Computed values

When the reaction NH3(g) + H* → NH2* + H2(g) (exchange with a surface group; the molecule's H atom bonds to the surface group's H atom, and the rest of the molecule stays on the surface) at a surface Ga atom on otherwise clean GaN(11-20) surface (periodic surface cell, 1.14 nm²) is calculated with RPBE//r2SCAN+rVV10 (remark: not checked against measurements; a higher saddle may lie on the way; the barrier may be largely the molecule's release from another site; the saddle covers only a later part of the step; the saddle covers only part of the step), the ΔE‡_rev (adsorbed products) is 0.06 eV.
We ran r2SCAN+rVV10 on the reaction SiCl3* + H* → SiCl2* + HCl(g) (elimination from an adsorbed fragment; the group's Cl leaves with the other site's H) at two bonded surface atoms (Ge-SiCl3 and Ge-H) on otherwise H-terminated Ge(110) (periodic surface cell, 1.36 nm²) (remark: not checked against measurements; a state with two lone dangling bonds may have a lower, spin-polarized form; other bonds change too) and found that its ΔE‡_rev (adsorbed products) is 0.33 eV.
When a near-interface Si dangling bond with three Si back-bonds at Al2O3/Si(001) (0.5 Å into the Si from interface 2, the lower (001) face of Si against Al2O3, total charge 0, reaction: Si-H + H2O → Si-OH + H2) is calculated with r2SCAN+rVV10 (remark: one path at one site in one model; not checked against measurements), the Ea,rev is 2.14 eV.
We ran RPBE//r2SCAN+rVV10 on the etch step (*Si)SiF3 + HF(g) + HF(g) → *SiH + HF(g) + SiF4(g) (HF breaking the last Si-Si back bond, with a second HF as the proton's relay; once the site has reacted with 2 HF) on Si(111) terminated with one H per outermost Si atom (1.15 nm^2 surface supercell) (remark: r2SCAN+rVV10 missed its lab check on barriers; the relay never takes the proton) and found that its barrier for the reverse step, starting from the adsorbed products is 3.50 eV.
When the reaction BH3(g) → BH2* + H* (dissociative adsorption) at two neighbouring rebonded atoms at a step's foot (bare Ge and bare Ge) on otherwise H-passivated Si(001)-2×1 surface with rebonded SB steps (periodic surface cell, 4.73 nm²) is calculated with r2SCAN+rVV10 (remark: this method missed its lab check on barriers; a higher saddle may lie on the way; the saddle covers only a later part of the step; the saddle covers only part of the step), the Ea,rev is 0.51 eV.
When the etch step (*N)2(*NH)SiCl + HF(g) → (*N)(*NH)SiClF + *NH (HF breaking the Si-N back bond (to *N)) on NH2/NH-terminated β-Si3N4(0001) (6.0 NH2/nm², 6.0 NH/nm²) (supercell cross-section 1.50 nm²) is calculated with r2SCAN+rVV10 (remark: this method missed its lab check on barriers; a higher saddle may lie on the way; the saddle covers only a later part of the step; the saddle covers only part of the step), the Ea,rev is 0.75 eV.
When the reaction Sn(NMe2)4 → Sn(NMe2)3* + NMe2* (dissociative adsorption) on bare α-quartz SiO2(0001), closed by siloxane bridges (1.44 nm² cell) is calculated with RPBE//r2SCAN+rVV10 (remark: r2SCAN+rVV10 missed its lab check on barriers; another bond may react more easily; may be largely strain), the Ea,rev is 0.11 eV.
When the etch step *Ta + *OH + HI(g) → *Ta-I + H2O(g) (HI turning OH into H2O) on OH-terminated amorphous Ta2O5 (4.7 OH nm⁻²) (before the step the site Ta has bonds to O of 1.86, 1.90, 1.93, 1.97, 2.16 and 2.17 Å, 1.27 nm² slab cell) is calculated with RPBE//r2SCAN+rVV10 (remark: not checked against measurements; a higher saddle may lie on the way; one patch of a glass that a learned potential made; the saddle covers only a later part of the step; the saddle covers only part of the step; the surface is metastable, as it has a lower form), the ΔE‡_rev (adsorbed products → TS) is 0.14 eV.
When a threefold-coordinated Ge atom bonded to three Si atoms near the interface of strain-relaxed Si0.75Ge0.25(001) with SiO2 (0.5 Å into the Si0.75Ge0.25 from interface 2, total charge 0, reaction: Ge-H → bare Ge + H in a nearby bond) is calculated with HSE06 hybrid DFT (remark: one path at one site in one model; more than one step, with one saddle converged; the products have a lower arrangement; this method missed its lab check), the Ea,rev is 0.30 eV.
We ran r2SCAN meta-GGA on a Si dangling bond (backed by three O) near the interface of SiO2 on Si(001) (3.1 Å into the amorphous SiO2 from interface 1, total charge 0, reaction: Si• + H2O → Si-OH + H) (remark: one path at one site in one model; the bonds that change differ from those named; the released atom ends up bonded, not free; not checked against measurements) and found that its Ea,rev is 1.57 eV.